Calculated properties

| Formula | Symmetry | Case | Functional | Remark | Result |
|---|---|---|---|---|---|
| Sr2Ag4SbAs3 | C222 | Sn substituting for As (8-fold site), 1 in 9 | BEEF-vdW | - | D(E) averaged from about 0.4 eV below to about 0.4 eV above EF 0.270 states/eV per atom |
| CsNa₂TaS₄ | No. 121 | - | DFT (r2SCAN) | - | mean atomic volume 29.6 Å³ per atom |
| WAl₁₂ | No. 204 | Ir-for-W substitution, substituted fraction x = 1/4 | v2-sregTM | doubtful | D(E) averaged from about 0.4 eV below to about 0.4 eV above EF 0.293 states/eV per atom |
| CsRbLa₂O₄ | No. 187 | (11-20) slab, 5.6 Å thick film | r2SCAN+D4 | - | electron affinity χ 0.75 eV |
| Hf2Mo4CN5 | C2 | neutral C-on-N antisite (site 2 of 3), 36-atom cell, from the pure elements | hybrid DFT (HSE06) | doubtful: it includes the strain energy of another functional's geometry | formation energy E_f 1.18 eV |
| TaNiGe | No. 189 | neutral Ge-site vacancy (next to 3 Ni and 6 Ta), 27-site supercell | DFT (r2SCAN) | - | mean outward relaxation of the nearest neighbours around the defect -0.173 Å; maximum host-atom displacement 0.274 Å |
| MgZrTa₂O₈ | No. 3 | N-for-O substitution (site 2 of 4), substituted fraction x = 1/16 | DFT (PBEsol) | doubtful: differences from other cells or methods may come from unequal k-meshes, smearings or other settings | largest local spin magnetic moment μ_spin 0.591 Bohr magnetons |
| Ta6Nb | C2/m | (100) surface, 10.3 Å film | hybrid DFT (HSE06) | - | D(E) averaged from about 0.2 eV below to about 0.2 eV above EF 0.978 states/eV per atom |
| MgRhPdZn | No. 216 | In-for-Mg substitution, substituted fraction x = 1/8 | DFT-LDA | doubtful | substitutional energy 0.16 eV |
| MnFeSi2 | P4/mmm | - | rSCAN | doubtful: a missing or small moment may come from starting with too little spin, or none | D(E) averaged from about 0.4 eV below to about 0.4 eV above EF 0.702 states/eV per atom |
| VSnPt₂Se₈ | No. 10 | - | rVV10 | - | D(E) averaged from about 0.4 eV below to about 0.4 eV above EF 0.450 states/eV per atom; spin polarization near the Fermi level 39.02 %; largest local spin magnetic moment μ_spin 1.190 Bohr magnetons |
| Ba₂Cu₄Zn₅ | No. 12 | - | hybrid DFT (HSE06) | - | D(E) averaged from about 0.4 eV below to about 0.4 eV above EF 0.397 states/eV per atom |
| Co2BiO6 | P-31m | (11-20) surface, 4.9 Å film | DFT (PBEsol) | - | work function φ 6.31 eV |
| V₄Mo | - | (0001)-oriented film, around 9 Å thick, {111} surface in the parent cubic setting, substitutional Ta on the outermost V sites | hybrid DFT (HSE06) | - | calculated band-gap energy 0.00 eV |
| Mo3VSe8 | Pmm2 | neutral Mo vacancy (site 3 of 3), 24-atom cell, from the pure elements | r2SCAN+rVV10 | - | formation energy E_f 5.59 eV |
| CdZnSeTe | I212121 | neutral Te-on-Zn antisite, 32-atom cell, from the pure elements | PET-MAD-S 1.6 (machine-learned potential) | - | formation energy E_f 3.15 eV |